First-principles data

- ordered SnS$_{0.5}$Se$_{0.5}$ in Pmm2, uniaxially strained by -1% along [010]: PBE energy relative to the unstrained cell 1.022 meV/atom, uniaxial stress, positive in tension -1.242 GPa
- GeSiN$_2$O in P2$_1$, +2% [010] uniaxial strain, lateral dimensions fixed: PBEsol energy relative to the unstrained cell 3.899 meV/atom, uniaxial stress, positive in tension 5.274 GPa
- ordered Mg$_{0.5}$Zn$_{0.5}$O in P3m1, biaxially strained by -1.5% in the (0001) plane: PBEsol+D3(BJ) energy relative to the unstrained cell 3.219 meV/atom, mean in-plane stress, positive in tension -3.027 GPa
- ordered In$_{0.5}$Al$_{0.5}$N in P3m1, uniaxially strained by +0.5% along [0001]: PBEsol energy relative to the unstrained cell 0.283 meV/atom, uniaxial stress, positive in tension 1.433 GPa
- Cs$_2$LiLaCl$_6$ in P4/mmm, biaxially strained by -2% in the (001) plane: PBE energy relative to the unstrained cell 4.398 meV/atom, mean in-plane stress, positive in tension -0.833 GPa
- LaYV$_2$O$_8$ in I-4m2, [110], [001] shear strain component = +2.25%: PBEsol energy relative to the unstrained cell 0.862 meV/atom, shear stress 0.881 GPa
- PtCu6 in R-3m, -3% biaxial strain in the (0001) plane: PET-OMat-S (machine-learned potential) energy relative to the unstrained cell 22.57 meV/atom, mean in-plane stress, positive in tension -10.45 GPa
- cubic double perovskite Ba$_2$YNbO$_6$, +1.5% biaxial (110) strain at constant perpendicular cell length: PBE energy relative to the unstrained cell 6.084 meV/atom, mean in-plane stress, positive in tension 4.402 GPa